{"formula": "Ge3As2P", "sg": "C2/m", "xc": "r²SCAN+rVV10", "single-crystal elastic constant C46 [GPa]": 15.7}